Calculated properties

We ran evGW0@PBEsol on ordered Sn₀.₂₅Ge₀.₇₅Se in Pm and found that its calculated Eg^dir is 1.320 eV.

When CsRbGeBr4 in I4mm is calculated with HSE06, the calculated Eg^dir is 1.714 eV.

When In₆PAs₅ in P3m1 is calculated with HSE03, the calculated Eg^dir is 0.396 eV.

When RbCaBr₃ in Pm3̄m is calculated with QSGW, the calculated Eg^dir is 7.813 eV.

We ran PBEsol+D3(BJ) on K₂PbSTe in P2₁/m and found that its calculated Eg^dir is 1.336 eV.

When CsAgCdO2 in C2/m is calculated with HSE06, the calculated Eg^dir is 1.263 eV.

When BeZnGe2N4 in I-4 (at 1.5 GPa) is calculated with HISS+SOC, the calculated Eg^dir is 4.764 eV.

We ran HSE06 on CsCa₄P₂As in P4/mmm and found that its calculated Eg^dir is 1.505 eV.